DFT results

Formula & Case & Theory & Remark & Quadrupole coupling C_Q of ¹¹⁵In [MHz] \\
\hline
amorphous InGaZnO4 & In atom (bonded to 5 O; 2.72 Å from the defect) at an O vacancy holding one H (charge +1; as H on metal; the missing O was bonded to 2 In and 1 Ga; nearest metals Ga at 1.9 Å, In at 2.1 Å, In at 2.7 Å, In at 3.5 Å and In at 3.6 Å) & LAK on r2SCAN geometries & such values missed their lab check, which had only other elements; a learned potential made the glass & -274 \\